Formula & Symmetry & Case & Method & Remark & Result \\
\hline
intermetallic BaSrPtZn(11$\bar{2}$0) slab & #160 & 4.4 Å slab & PBEsol & - & density of states within about 0.2 eV of the Fermi level 0.368 states/eV per atom \\
Hf3 S2 Se8 Sn2 & #164 & gallium substitutional on tin, 1 in every 6 substituted & PBEsol & doubtful: it includes the strain energy of another functional's geometry & substitution energy 0.28 eV \\
PbVO3Cl & Pnma & neutral Pb interstitial, 48-atom cell, from the pure elements & PBEsol & - & defect formation energy 2.11 eV \\
In2 Sb1 Te1(110) slab & #123 & 9.1 Å slab & PBEsol & - & surface energy 0.33 J/m² \\
F1 H4 Na5 & #12 & - & PBEsol & - & calculated smallest direct gap 4.347 eV \\
C2 N2 Nb1 Zr3(11$\bar{2}$0) slab & #166 & 6.4 Å slab & HSE06 & - & density of states within about 0.2 eV of the Fermi level 0.357 states/eV per atom \\
Mg4Cu2Zn & R-3m & - & r2SCAN & - & lattice constant a 4.475 Å; lattice constant c 21.19 Å; density 3.928 g/cm³; mean distance to the nearest neighbour 2.670 Å; shortest distance between two atoms 2.639 Å \\
ordered In$_{0.2}$Ga$_{0.2}$Al$_{0.6}$N & Imm2 & neutral In$_{Al}$ (site 1 of 3), 50 atoms per supercell & DD-PBE0 & - & calculated widest gap near the Fermi level 3.443 eV; calculated gap between filled and empty levels 3.443 eV \\
Mg2TiSiN4 & Pmn21 & O substituting for N (site 1 of 3), 1 in 16 & DD-RSH-CAM & doubtful & calculated widest gap near the Fermi level 3.324 eV \\
Cd3 Pb1 Se1 Te3 & #25 & neutral tellurium-on-selenium antisite, 32-atom supercell, referenced to the pure elements & r2SCAN & - & defect formation energy 0.42 eV \\
wurtzite InAs & - & copper substitutional on indium, 1 in every 18 substituted & r2SCAN & doubtful & substitution energy 1.88 eV \\
intermetallic Rb$_{2}$NiBi$_{2}$ & #63 & - & PET-OMat-S+D3(BJ) (machine-learned potential) & - & volume 33.7 Å³ per atom \\
L12 TiPd$_{3}$ & - & gold substitutional on titanium, 1 in every 8 substituted & LDA & doubtful: it includes the strain energy of another functional's geometry & substitution energy 1.86 eV \\
HfZrS2Te2 & - & neutral Te vacancy (next to 2 Hf and 1 Zr) in a sheet, 36-atom cell, from the pure elements & PET-OMat-S (machine-learned potential) & - & defect formation energy 1.75 eV \\
iron gallium germanide FeGaGe & #70 & aluminum substitutional on germanium, 1 in every 12 substituted & PBEsol & - & density of states within about 0.4 eV of the Fermi level 0.507 states/eV per atom; spin polarisation near the Fermi level -22.69 %; net spin moment of the cell 12.07 μB; largest spin moment on one atom 1.159 μB \\
Hf4SSe4Te3 & P1 & - & r²SCAN+D3(BJ) & - & lattice constant a 3.808 Å; lattice constant b 6.596 Å; lattice constant c 13.45 Å \\